Simulation summary

PW6B95-D3(BJ)//ωB97X-D3(BJ) run on bimolecular oxidative-addition reaction between Mo(CH2CHCHCH2)2(g) and SiH4(g) producing MoH(CH2CHCHCH2)2(SiH3)(g) (remark: the same calculation in ωB97M-V missed its lab check on transition metals' reaction enthalpies; the bond is only partly broken in the product) finished: 298 K reaction enthalpy = -150.3 kJ mol⁻¹
ωB97M-V//ωB97X-D3(BJ) run on gas-phase formation of TaF2I3 and HI from TaFI4 and HF by protonolysis (remark: this method missed its lab check on transition metals' reaction enthalpies) finished: 298 K reaction enthalpy = -65.9 kJ mol⁻¹, free enthalpy of reaction ΔrG at 100 °C and 1 bar = -67.9 kJ mol⁻¹, free enthalpy of reaction ΔrG at 200 °C and 1 bar = -69.0 kJ mol⁻¹, free enthalpy of reaction ΔrG at 300 °C and 1 bar = -70.2 kJ mol⁻¹, free enthalpy of reaction ΔrG at 400 °C and 1 bar = -71.4 kJ mol⁻¹
PBE0-D3(BJ)//ωB97X-D3(BJ) run on gas-phase ligand exchange Cu(dmap)2 + BCl3 → Cu(dmap)Cl + BCl2OCH(CH2N(CH3)2)(CH3), dmap: 1-dimethylamino-2-propoxide (remark: not checked against measurements) finished: 298 K reaction enthalpy = -132.8 kJ mol⁻¹
r2SCAN-D4//ωB97X-D3(BJ) run on gas-phase ligand exchange AlH(CH3CH(CH3)O)(CH3) + BH3 → AlH2(CH3CH(CH3)O) + BH2CH3 (remark: not checked against measurements) finished: 298 K reaction enthalpy = -10.0 kJ mol⁻¹
r2SCAN-D4//ωB97X-D3(BJ) run on ligand-exchange pathway from ZrF4 + TiCl4 to ZrClF3 + TiCl3F in the gas phase (remark: not checked against measurements) finished: 298 K reaction enthalpy = -2.8 kJ mol⁻¹
PBE0-D3(BJ)//ωB97X-D3(BJ) run on the gas-phase protolysis MoCp2Cl2 + N2H4 → Mo(NH2NH)Cp2Cl + HCl (remark: the same calculation in ωB97M-V missed its lab check on transition metals' reaction enthalpies) finished: 298 K reaction enthalpy = 71.4 kJ mol⁻¹
PBE0-D3(BJ)//ωB97X-D3(BJ) run on the gas-phase protolysis InCp + HBr → InBr + CpH finished: 298 K reaction enthalpy = -44.0 kJ mol⁻¹
r2SCAN-D4//ωB97X-D3(BJ) run on gas-phase oxidative addition Ir(EtCp)(CO) + NH3 → IrH(EtCp)(NH2)(CO) (remark: the same calculation in ωB97M-V missed its lab check on transition metals' reaction enthalpies; strong spin-orbit coupling is left out) finished: 298 K reaction enthalpy = -142.9 kJ mol⁻¹
PBE0-D3(BJ)//ωB97X-D3(BJ) run on the gas-phase oxygen transfer IrCl(CO)3 + N2O → IrOCl(CO)3 + N2 (remark: the same calculation in ωB97M-V missed its lab check on transition metals' reaction enthalpies; a species has a lower, rearranged form) finished: 298 K reaction enthalpy = 34.5 kJ mol⁻¹
ωB97M-V//ωB97X-D3(BJ) run on gas-phase oxidative addition CuCp + SiH4 → CuH(SiH3)Cp (remark: this method missed its lab check on transition metals' reaction enthalpies; a species has a lower, rearranged form; a species is a high-lying triplet, not what would really form) finished: 298 K reaction enthalpy = 184.2 kJ mol⁻¹, free enthalpy of reaction ΔrG at 100 °C and 1 bar = 216.1 kJ mol⁻¹, free enthalpy of reaction ΔrG at 200 °C and 1 bar = 225.4 kJ mol⁻¹, free enthalpy of reaction ΔrG at 300 °C and 1 bar = 234.5 kJ mol⁻¹, free enthalpy of reaction ΔrG at 400 °C and 1 bar = 243.5 kJ mol⁻¹
r2SCAN-D4//ωB97X-D3(BJ) run on the gas-phase ligand exchange TaHBr4 + AlH3 → TaH2Br3 + AlH2Br (remark: not checked against measurements) finished: 298 K reaction enthalpy = -18.2 kJ mol⁻¹
r2SCAN-D4//ωB97X-D3(BJ) run on gas-phase reaction of the precursor Rh(C2H4)2(acac) with the co-reactant PH3, giving RhH(C2H4)2(acac)(PH2) by oxidative addition, acac: acetylacetonate (remark: the same calculation in ωB97M-V missed its lab check on transition metals' reaction enthalpies) finished: 298 K reaction enthalpy = 11.0 kJ mol⁻¹
PW6B95-D3(BJ)//ωB97X-D3(BJ) run on gas-phase protolysis Mo((CH3)3CN)2Cl2 + HCOOH → Mo((CH3)3CN)2(HCOO)Cl + HCl (remark: the same calculation in ωB97M-V missed its lab check on transition metals' reaction enthalpies) finished: 298 K reaction enthalpy = 24.7 kJ mol⁻¹
PBE0-D3(BJ)//ωB97X-D3(BJ) run on gas-phase formation of SiCl3NHN(CH3)2 and HCl from SiCl4 and (CH3)2NNH2 by protonolysis finished: 298 K reaction enthalpy = 8.9 kJ mol⁻¹
PW6B95-D3(BJ)//ωB97X-D3(BJ) run on gas-phase abstraction Ir(acac)3 + H → Ir(CH3C(O)CHC(CH2)O)(acac)2 + H2, acac: acetylacetonate (remark: the same calculation in ωB97M-V missed its lab check on transition metals' reaction enthalpies) finished: 298 K reaction enthalpy = -45.0 kJ mol⁻¹
PW6B95-D3(BJ)//ωB97X-D3(BJ) run on gas-phase oxidative addition Rh(hfac)(CO) + CH4 → RhH(hfac)(CH3)(CO), hfac: hexafluoroacetylacetonate (remark: the same calculation in ωB97M-V missed its lab check on transition metals' reaction enthalpies; a species has a lower, rearranged form) finished: 298 K reaction enthalpy = -25.5 kJ mol⁻¹